According to hybrid DFT (HSE06), CaAlAsO (space group P6₃mc, no. 186) has a calculated band gap of 2.86 eV. At the hybrid DFT (HSE06) level, Ba3Al2F12 (space group Pnnm) shows a calculated band gap of 9.22 eV. According to GW (G₀W₀@r2SCAN), NaGe2N3 (space group Cmc21) has a calculated band gap of 4.39 eV. At the hybrid DFT (HSE06) level, KNi₂(SeO₄)₂(OH)·H₂O (space group Cm, no. 8) shows a calculated band gap of 4.69 eV. According to r2SCAN+rVV10, Ag₅PSe₄Br₂ (space group Amm2, no. 38) has a calculated band gap of 1.21 eV. According to hybrid DFT (HSE06), SrNbO₃ (space group R-3c, no. 167) has a calculated band gap of 0.00 eV. According to hybrid DFT (HSE06), HfTi3C4 (space group Pm-3m) has a calculated band gap of 0.00 eV. According to hybrid DFT (HSE06), K2Sn2Se5 (space group C2/c) has a calculated band gap of 1.68 eV. According to hybrid DFT (HSE06), Na₂CaZnAs₂ (space group Pmc2₁, no. 26) has a calculated band gap of 0.96 eV. According to DFT (r2SCAN), Al5O7(OH) (space group P63mc) has a calculated band gap of 5.93 eV. At the r2SCAN+rVV10 level, Li₃Tl₃HgBr₈ (space group R-3m, no. 166) shows a calculated band gap of 1.88 eV. According to hybrid DFT (HSE06), Pb₂NdAl₃O₈ (space group Pn-3m, no. 224) (remark: 4f levels left out) has a calculated band gap of 4.07 eV. At the hybrid DFT (HSE06) level, C₄H₈O₂S₂ (space group P2₁/c, no. 14) shows a calculated band gap of 5.70 eV. According to hybrid DFT (HSE06), Pd₆BP (space group P-31c, no. 163) has a calculated band gap of 0.00 eV. According to hybrid DFT (HSE06), Rb₂USe₂S₂ (space group Immm, no. 71) has a calculated band gap of 1.17 eV. At the hybrid DFT (HSE06) level, Ba₄Mn₃ZrO₁₂ (space group R-3m, no. 166) shows a calculated band gap of 3.90 eV.